Computed values

compound & symmetry & case & method & remark & bulk modulus B [GPa] \\
\hline
AuNi$_3$S & Pm$\bar{3}$m, cubic & - & SOGGA & - & 168 \\
CdMgSe$_2$ & P4/mmm, tetragonal & - & MACE-MPA-0 (machine-learned potential) & - & 62 \\
Co$_3$CuHf$_2$ & P6$_3$/mmc, hexagonal & - & PET-OMat-S (machine-learned potential) & - & 160 \\
Zr$_4$N & Pm$\bar{3}$m, cubic & - & PET-OMat-S (machine-learned potential) & - & 129 \\
Pt$_3$Co$_3$Mo$_4$ & P3m1, trigonal & - & EAM (force field) & - & 177 \\
RuBaPF & P4/nmm, tetragonal & - & PET-MAD-S 1.6 (machine-learned potential) & - & 72 \\
Al2B5N4P3 & Imm2 & - & PET-OMAD-S (machine-learned potential) & - & 194 \\
Bi2YS4Cl & C2/m & - & PBEsol & - & 53 \\
PbZn$_2$Y$_2$ & P4/mbm, tetragonal & - & r²SCAN & - & 68 \\
Ga$_3$Ni$_4$Ti & I4/mmm, tetragonal & - & MACE-MPA-0 (machine-learned potential) & - & 158 \\
Be$_3$MgS$_3$Se & Pmm2, orthorhombic & in the CdBe$_3$S$_3$Se lattice & PBEsol & - & 73 \\
vanadium trifluoride & Pm$\bar{3}$m, cubic & - & MACE-MPA-0 (machine-learned potential) & - & 120 \\
Ag$_2$PdY$_3$ & P4/mmm, tetragonal & - & MACE-MPA-0 (machine-learned potential) & - & 68 \\
MgSrSb & I4/mmm, tetragonal & - & MACE-MPA-0 (machine-learned potential) & - & 39 \\
Cd$_2$Mn & P4/mmm, tetragonal & - & PET-OMat-S (machine-learned potential) & not the ground state & 45 \\
GaIn$_2$P$_2$As & Cm, monoclinic & - & PBEsol & - & 67 \\